Compound & Space group & Case & Theory & Result \\
\hline
Nb₂TiVS₈ & Cm, #8 & (001) biaxial strain, ε = +2% & PBEsol & distance from titanium to the furthest atom in its first coordination sphere 2.512 Å; lattice strain perpendicular to the (001) planes -1.083 % \\
TiMoH & Cm, #8 & (100) biaxial strain, ε = -0.8% & PBE & distance from titanium to the furthest atom in its first coordination sphere 1.895 Å; lattice strain perpendicular to the (100) planes 0.488 % \\
HfTaTi2O8 & Pmmm & +1% biaxial strain in the (001) plane & r2SCAN & distance from titanium to the furthest atom in its first coordination sphere 2.070 Å; lattice strain perpendicular to the (001) planes -0.443 % \\
HfTi2IrSi4 & Pm & -1.5% biaxial strain in the (001) plane & PBEsol & distance from titanium to the furthest atom in its first coordination sphere 2.776 Å; lattice strain perpendicular to the (001) planes 2.059 % \\
ordered Hf₀.₅Ti₀.₅N & C2/m, #12 & (100) biaxial strain, ε = +1.5% & PBEsol & distance from titanium to the furthest atom in its first coordination sphere 2.274 Å; lattice strain perpendicular to the (100) planes -1.121 % \\
WTiO₄ & Cmmm, #65 & (001) biaxial strain, ε = +0.75% & PBEsol & distance from titanium to the furthest atom in its first coordination sphere 2.008 Å; lattice strain perpendicular to the (001) planes -0.628 % \\
TiNbMo2 & Imm2 & +0.8% uniaxial strain along [100] & r2SCAN & distance from titanium to the furthest atom in its first coordination sphere 3.213 Å; average Poisson strain -0.254 % \\
ordered Hf₀.₅Zr₀.₂₅Ti₀.₂₅O₂ & P2, #3 & (001) biaxial strain, ε = +1% & PBEsol & distance from titanium to the furthest atom in its first coordination sphere 2.005 Å; lattice strain perpendicular to the (001) planes -1.299 % \\
TiO2(B) & C2/m & -1% uniaxial strain along [010] & r2SCAN & distance from titanium to the furthest atom in its first coordination sphere 2.147 Å; average Poisson strain 0.310 % \\
Ti2SiGe & Pmmm & - & PBEsol & distance from titanium to the furthest atom in its first coordination sphere 2.875 Å \\
HfZr4Ti3Si8 & Pm & +0.75% biaxial strain in the (001) plane & PBE & distance from titanium to the furthest atom in its first coordination sphere 2.824 Å; lattice strain perpendicular to the (001) planes -0.393 % \\
HfTiRu2O8 & P2/m & +2.4% uniaxial strain along [100] & r2SCAN & distance from titanium to the furthest atom in its first coordination sphere 2.000 Å; average Poisson strain -0.961 % \\
Ti₂NbMoAl₁₂ & Pmmm, #47 & (100) biaxial strain, ε = -1.5% & PBEsol & distance from titanium to the furthest atom in its first coordination sphere 2.837 Å; lattice strain perpendicular to the (100) planes 0.972 % \\
C49 titanium disilicide & Cmcm, #63 & +2% uniaxial deformation along [010] & PBE & distance from titanium to the furthest atom in its first coordination sphere 2.856 Å; average Poisson strain -0.311 % \\
TiV₂NbO₈ & Cmm2, #35 & -3% uniaxial deformation along [001] & PBEsol & distance from titanium to the furthest atom in its first coordination sphere 1.978 Å; average Poisson strain 0.917 % \\
TiVGe₄ & F222, #22 & - & PBE & distance from titanium to the furthest atom in its first coordination sphere 2.872 Å \\
LiAlTi₂O₆ & Pmm2, #25 & at a pressure of 6 GPa & PBE & distance from titanium to the furthest atom in its first coordination sphere 1.900 Å; volumetric change -19.31 % \\
Ti₃CoPd₂Ge₃ & Amm2, #38 & -2% uniaxial deformation along [001] & PBE & distance from titanium to the furthest atom in its first coordination sphere 3.091 Å; average Poisson strain 0.725 % \\
KLaTi₂O₆ & Amm2, #38 & +1% uniaxial deformation along [001] & PBE & distance from titanium to the furthest atom in its first coordination sphere 2.120 Å; average Poisson strain -0.131 % \\
Ti₃WSi₈ & Amm2, #38 & +1% uniaxial deformation along [100] & PBE & distance from titanium to the furthest atom in its first coordination sphere 2.810 Å; average Poisson strain -0.322 % \\
ordered Zr₀.₄Ti₀.₆N & C2/m, #12 & +2% uniaxial deformation along [001] & r2SCAN & distance from titanium to the furthest atom in its first coordination sphere 2.244 Å; average Poisson strain -0.513 % \\
Ba₂TiPbO₆ & Amm2, #38 & -4.5% uniaxial deformation along [100] & PBEsol & distance from titanium to the furthest atom in its first coordination sphere 1.868 Å; average Poisson strain 2.012 % \\
TiTaWN3 & Pm & at 1.5 GPa & r2SCAN & distance from titanium to the furthest atom in its first coordination sphere 2.208 Å; volumetric change -0.431 % \\
TiSiO₄ (titanium orthosilicate) & Cmmm, #65 & (001) biaxial strain, ε = -0.5% & PBE & distance from titanium to the furthest atom in its first coordination sphere 2.007 Å; lattice strain perpendicular to the (001) planes 0.291 % \\
ordered SrHf₀.₅Ti₀.₅O₃ & Amm2, #38 & (001) biaxial strain, ε = +2% & PBEsol & distance from titanium to the furthest atom in its first coordination sphere 1.953 Å; lattice strain perpendicular to the (001) planes -1.471 % \\
Ti₃W₄ & Fmmm, #69 & +1.6% uniaxial deformation along [001] & PBE & distance from titanium to the furthest atom in its first coordination sphere 3.401 Å; average Poisson strain -0.491 % \\
TiNbCo₄Al₂ & Pmm2, #25 & - & PBEsol & distance from titanium to the furthest atom in its first coordination sphere 2.740 Å \\
ordered Zr₀.₅Ti₀.₅N & Cmmm, #65 & (010) biaxial strain, ε = -0.5% & r2SCAN & distance from titanium to the furthest atom in its first coordination sphere 2.245 Å; lattice strain perpendicular to the (010) planes 0.338 % \\
TiW & Cmmm & - & PBE & distance from titanium to the furthest atom in its first coordination sphere 2.771 Å \\
TiNb & Cmmm, #65 & (010) biaxial strain, ε = +1% & PBE & distance from titanium to the furthest atom in its first coordination sphere 2.865 Å; lattice strain perpendicular to the (010) planes -1.175 % \\
Ti₃PtSi₄ & Pm, #6 & -4.5% uniaxial deformation along [001] & r2SCAN & distance from titanium to the furthest atom in its first coordination sphere 2.722 Å; average Poisson strain 1.513 % \\
TiMoSi₂ & Pmc2₁, #26 & (100) biaxial strain, ε = +1.5% & PBE & distance from titanium to the furthest atom in its first coordination sphere 2.678 Å; lattice strain perpendicular to the (100) planes -1.902 % \\